DFT results

We ran PBEsol ΔSCF on r2SCAN+rVV10 geometries on a surface Mo atom (bonded to 10 Mo, and to C and Si of the adsorbate; 0.2 Å above the adsorbate-free surface's top heavy atom) beside reacted SiMe2(NMe2)2 (split into C5H15N2Si (on Mo) and CH3 (on Mo)) on adsorbate-free Mo (110) facet (0.89 nm⁻² coverage) (remark: its lab check passed, but had no case like this; other products may be lower) and found that its core-level Mo 3d5/2 binding energy (from the Fermi level, calibrated to one measured line) is 227.76 eV and its core-level Mo 3d5/2 binding-energy shift (relative to the substrate's own line) is -0.14 eV.